Within r²SCAN, ruthenium substituting for silicon at the (211) twin boundary in C11b WSi₂ (substituting for Si 0.7 Å from the boundary plane, one solute atom per 0.85 nm²) (remark: not checked against measurements) is found to have an E_seg relative to a substitutional site in bulk WSi₂ (negative if bound) of -1.68 eV.